Calculated properties

Within RS-DDH, AlBN2 (Pm, no. 6) (+1% strain applied along the [100] axis) is found to have a calculated smallest direct gap of 5.009 eV.